When LaZrSbO6 in P312 is calculated with DFT-PBEsol, the average volume per atom is 14.4 Å³ per atom.
When V4AuSnC2 in P-6m2 is calculated with rVV10, the average volume per atom is 13.4 Å³ per atom.